DFT results

Q: What does optB88-vdW//rev-vdW-DF2 give for CH$_{3}$OH(ads) on Ru(0001) with an initial EtCp coverage of 1.9 per nm² (cell cross-section 1.59 nm^2) (remark: the same calculation in rev-vdW-DF2 missed its lab check on clean surfaces; the clean surface's cell may differ in width; it binds differently on the clean surface)?
A: The E$_{ads}$ − E$_{ads}$(clean surface), positive if weaker is 0.15 eV.

Task: estimate the optB88-vdW//rev-vdW-DF2 result for HCOOH* on Mo(110) with C5H5 preadsorbed at 2.3 nm⁻² (cell cross-section 1.75 nm^2) (remark: the same calculation in rev-vdW-DF2 missed its lab check on clean surfaces; the clean surface's cell may differ in width).
Answer: E$_{ads}$ − E$_{ads}$(clean surface), positive if weaker 0.08 eV

Task: estimate the optB88-vdW//rev-vdW-DF2 result for RhCp(CO)2 adsorbed on Rh(111) precovered with 5.1 O per nm² (cell cross-section 1.57 nm^2) (remark: the same calculation in rev-vdW-DF2 missed its lab check on clean surfaces; it may split as it lands).
Answer: E$_{ads}$ − E$_{ads}$(clean surface), positive if weaker 0.40 eV

Task: estimate the RPBE//rev-vdW-DF2 result for Ir(EtCp)(cod) adsorbed on Ir(111) precovered with 0.6 (EtCp) per nm² (1.61 nm² cell, cod: 1,5-cyclooctadiene) (remark: the same calculation in rev-vdW-DF2 missed its lab check on clean surfaces; it binds differently on the clean surface).
Answer: E$_{ads}$ − E$_{ads}$(clean surface), positive if weaker 0.45 eV

Q: What does r²SCAN+rVV10//rev-vdW-DF2 give for Al(CH3CH(CH2)CH3)3 adsorbed on Al/Ni-terminated NiAl(110) precovered with 7.3 CO per nm² (cell cross-section 1.64 nm^2) (remark: the same calculation in rev-vdW-DF2 missed its lab check on clean surfaces; it may split as it lands; an adsorbed state may be short-lived; it binds differently on the clean surface)?
A: The E$_{ads}$ − E$_{ads}$(clean surface), positive if weaker is 0.58 eV.